Simulation summary

NbSeO₅ (space group P1)
functional: r2SCAN and r2SCAN+rVV10
refractive index n for polarisation along θ = 79° from z, φ = −77° from x: 1.871
refractive index n for polarisation along θ = 65° from z, φ = −172° from x: 2.027
refractive index n for polarisation along θ = 27° from z, φ = 35° from x: 2.220

NaGaCl₄ (space group P2₁2₁2₁)
functional: r2SCAN and r2SCAN+rVV10
refractive index for light polarized along the a axis: 1.646
refractive index nb (E ∥ b): 1.640
index of refraction for c-polarized light: 1.635

ordered Sr₀.₅Ca₀.₅O₂ (space group C2)
functional: r²SCAN
refractive index n for polarisation along θ = 61° from z, φ = 0° from x: 1.698
refractive index nb (E ∥ b): 1.741
index of refraction for c-polarized light: 1.870

Ag₃TaSe₂S₂ (space group Cmm2)
functional: r2SCAN and r2SCAN+rVV10
refractive index for light polarized along the a axis: 2.202
refractive index nb (E ∥ b): 2.233
index of refraction for c-polarized light: 2.202